Calculated properties

compound  symmetry  case  method  remark  result
H2O + GeH4 → H2 + GeH3(OH) (in water)  -  undissociated solutes at 1 mol L⁻¹ in pure water, no explicit solvent molecules  ωB97M-V/C-PCM//B3LYP-D4  checked against only a few measurements  free energy of reaction ΔG_r (T = 25 °C) -0.6 kJ/mol
N on O's site in amorphous In-Zn oxide (In:Zn = 1:1)  -  at an O site originally bonded to Zn at 1.92 Å, Zn at 1.96 Å, Zn at 2.04 Å, In at 2.21 Å  DD-PBE0  a learned potential made the glass; not checked against measurements, and a related check on crystals missed; a single hole may be bound too weakly; one site in one model  acceptor level (-1/0) below E_c 0.69 eV; acceptor level (-1/0) above E_v 1.92 eV
amorphous Al2O3 with 7.2 OH per nm²  -  reaction O-H* + MoO2Cl2 → O-MoO2Cl* + HCl at a full inhibitor layer of pivalic acid (bound by tBuCOOH + OH* → C5H9O2* + H2O; 3.6 per nm²), less one molecule per cell,, 1.11 nm² cell, gas at 10 Pa  transition-state theory on ωB97M-V//r2SCAN+rVV10  not checked against measurements; from a constrained structure, not a true saddle; one patch of a glass that a learned potential made; the slab has a lower form; the true top may be higher; with estimated vibrations  log10(net TOF / s⁻¹) at 250 °C, without competing reactions -1.6; log10(net TOF / s⁻¹) at 400 °C, without competing reactions -1.3; log10(net TOF / s⁻¹) at 550 °C, without competing reactions -1.1
amorphous Ga-Zn-O with Ga:Zn = 5:1  -  O atom (bonded to 2 Ga and 1 Zn; 3.06 Å from the defect) at interstitial H (charge -1; as H on metal; nearest metals Ga at 1.5 Å, Ga at 1.8 Å, Ga at 3.0 Å, Ga at 3.1 Å and Ga at 3.2 Å)  HSE06 on r2SCAN geometries  such values missed their lab check; a learned potential made the glass; usually not the lowest form at this charge  ¹⁷O quadrupole coupling constant (C_Q) -4.93 MHz
aluminum  Fm-3m  (5 -1 1) facet, non-reconstructed, misoriented from the (100) plane  LDA on rescaled PBEsol geometries  not checked against measurements  E_vac − E_F 4.4 eV
amorphous HfO2 with 6.7 OH/nm²  -  bis(2,4-dimethylpentadienyl)ruthenium adsorbed, 1.19 nm² periodic slab model  optB88-vdW//r2SCAN+rVV10  not checked against measurements; one patch of a glass that a learned potential made  energy change on adsorption of the intact molecule (negative if bound) -1.59 eV
α-quartz germanium dioxide  -  nearest-neighbor Va_{Ge}–F_{O} pair, lowest-energy configuration for each charge state  hybrid DFT (HSE06)  not checked against measurements  lowest principal value of the defect elastic dipole, q = -1, Fermi energy at the valence-band maximum (expansion positive) -11.3 eV; elastic dipole tensor, middle principal component, q = -1, E_F at VBM, positive if the defect expands the lattice -0.9 eV; P_1 in the -1 charge state for E_F = E_v (elastic dipole principal values ordered P_1 ≥ P_2 ≥ P_3, positive for dilatation of the crystal) 5.1 eV
gaseous (1,5-cyclooctadiene)dimethylplatinum (PtMe2(cod))  -  Pt atom (bonded to 6 C), molecule in isolation  HSE06 ΔSCF on r2SCAN+rVV10 geometries  its lab check passed, but lacked some of these elements; its calibration, in a metal, may not carry over; less sure for a transition metal in a compound  Pt 4f7/2 core ionization energy (vacuum-level reference, calibrated using one measured peak) 78.09 eV
bixbyite In2O3  Ia-3  Ga on In's site, S6-symmetric In site, charge +2, no free-carrier scattering, 1e20 defects/cm³  r2SCAN + T-matrix and Boltzmann transport  this method missed its lab check on dopants that give free carriers; the defect's scattering is probably a little low; rough, as an atom is too loosely held to be harmonic  κ_L reduction at 300 K 32 %; defect contribution to the thermal resistivity at 300 K 35 m K/kW
the gas-phase dissociative ionization e⁻ + Ti(OEt)2 → Ti(OEt) + OEt⁺ (rearranged) + 2 e⁻  -  -  B2GP-PLYP-D3(BJ)//ωB97X-D3(BJ)  not checked against measurements; a ground state's spin is unsure  thermochemical reaction threshold ΔE(0 K) 11.40 eV
CHCl2I⁺ → H⁺ + CCl2I in the gas phase  -  -  ωB97M-V//ωB97X-D3(BJ)  not checked against measurements  ΔE of dissociation at 0 K 7.63 eV
two-atom system of uncharged Mg and Cr in free space  -  lowest-lying state found, unrestricted orbitals  scalar-relativistic PBE0  unlike r2SCAN's  number of excess majority-spin electrons at a distance of 1.5 Å 6